Calculated properties

villiaumite (sodium fluoride), r2SCAN-optimized structure by RPA => cohesive energy 3.83 eV per atom; vs measured: cohesive energy 181.9 kcal/mol
half-Heusler zirconium nickel stannide (space group F$\bar{4}$3m, No. 216), r2SCAN-optimized structure by RPA => cohesive energy 5.28 eV per atom
CZSiS (space group Pmn2$_1$, No. 31) by r2SCAN => cohesive energy 3.89 eV per atom
osmium tetraoxide (space group C2/c, No. 15), based on the r²SCAN-rVV10 crystal structure by RPA => cohesive energy 4.58 eV per atom
Pt5Se4 (space group P21/c) by r2SCAN => cohesive energy 4.65 eV per atom
AgAlTe2 (space group I-42d) by r2SCAN+rVV10 => cohesive energy 3.38 eV per atom
B1 gadolinium(III) nitride by r2SCAN => cohesive energy 6.18 eV per atom
alpha-sodium iridate by r2SCAN => cohesive energy 4.34 eV per atom